DFT results

Within r2SCAN+D3(BJ)-ATM, a (101)-oriented tetragonal Mg2Sn5 surface [P4/mbm] (7.7 Å thick film) is found to have an electronic density of states near the Fermi level (within about 0.2 eV) of 0.411 states/eV per atom.